Computed values

At the r2SCAN+U level, Fr2TlCrF6 (space group Fm-3m) shows a Cr-site μ_spin magnitude (incl. SOC) of 2.42 Bohr magnetons and a net μ_spin (SOC) of 3.00 μB per formula unit.
At the r2SCAN+rVV10 level, Ba2ZnGaN (space group P21/m) shows an elastic tensor component C44 of 24.7 GPa, an elastic tensor component C55 of 10.4 GPa, an elastic tensor component C66 of 16.8 GPa, an elastic tensor component C15 of 3.2 GPa, an elastic tensor component C25 of -1.7 GPa and an elastic tensor component C35 of 3.8 GPa.
At the r2SCAN+rVV10 level, Y3SeBr4Cl3 (space group P3m1) shows a 4d-projected electron count per Y site in the occupied bands of 1.7, a 4p-projected electron count per Se site in the occupied bands of 4.6, a barycentre of the filled part of the Se 4p band referenced to the valence band edge Ev of -0.36 eV, a 4p-projected electron count per Br site in the occupied bands of 5.4, a barycentre of the filled part of the Br 4p band referenced to the valence band edge Ev of -1.73 eV and a 3p-projected electron count per Cl site in the occupied bands of 5.4.
At the DFT (r2SCAN) level, Y2Pt4GaGe3 (space group P-4m2) shows a modulus of rigidity (G) of 20.0 GPa, a Young's modulus of 57.3 GPa, a Poisson ratio of 0.43, a density of 11.3 g/cc, a B of 144 GPa and an elastic anisotropy (universal index) of 14.